Simulation summary

crystal  symmetry  system  functional  remark  result  expt.
Hf4CSb4  I4/mmm  -  PBEsol  -  formation energy 0.15 eV/atom  -
cubic perovskite lead metastannate  -  -  PBE  -  formation energy -1.39 eV/atom  -
TiSiO4 (titanium orthosilicate)  F-43m  applied [110]–[001] shear of +2.4%  PET-MAD-S 1.6 (machine-learned potential)  without LO-TO splitting  highest zone-center phonon frequency 1057 cm-1  -
ScGaO3  R32  (0001)-plane biaxial strain: +2.4%  PBE  -  computed band gap 3.23 eV  -
Li2FeO2  P-3m1  -  PBEsol  -  density of states within about 0.2 eV of the Fermi level 0.346 states/eV per atom; spin polarisation near the Fermi level -100 %; largest spin moment on one atom 3.532 μB  -
Ag3Au5  I4/mmm  (110)-plane biaxial strain: +1%  PBEsol  -  energy relative to the unstrained cell 0.851 meV/atom; mean in-plane stress, positive in tension 0.829 GPa  -
InAsOF5  C2/m  -  PBE  doubtful: it includes the strain energy of another functional's geometry  formation energy -1.93 eV/atom  -
InAl3As2P2  C2  -  PBE+D3  -  computed smallest direct gap 1.645 eV  -
Li2SnN2  P-3m1  applied [0001]–[1-100] shear of +3.38%  MACE-MPA-0 (machine-learned potential)  -  energy relative to the unstrained cell 2.691 meV/atom; shear stress 2.458 GPa  -
Sn  Pm-3m  -  PBEsol  doubtful  density of states within about 0.2 eV of the Fermi level 0.568 states/eV per atom; mean Fermi velocity 13.34 10⁵ m/s  -
TiF3 (titanium trifluoride)  Pm-3m  -  PBEsol  -  density 2.925 g/cm³; mean distance to the nearest neighbour 1.952 Å; lattice constant a 3.905 Å; mean distance from the Ti site to its 6 nearest neighbours 1.952 Å  TiF3 (hexagonal, R-3c): density = 2.98 g/cm³ (298 K)
PtCoSi  F-43m  -  MACE-MPA-0 (machine-learned potential)  -  formation energy -0.52 eV/atom  -
Ti2GeO2  -  two-dimensional structure  PBEsol  doubtful  work function 5.28 eV  -
TaPtAs2Br2  Pm  -  MS2  -  density of states within about 0.2 eV of the Fermi level 0.351 states/eV per atom  -
ordered CdS0.5Se0.5  Cm  applied [100]–[010] shear of +1.5%  HSE06@PBE  -  computed smallest direct gap 1.590 eV  -
Li3GdCl6  C2/c  -  PBE+U  -  lattice constant a 6.624 Å; lattice constant b 11.43 Å; lattice constant c 12.43 Å; β of the conventional cell 99.40 °  -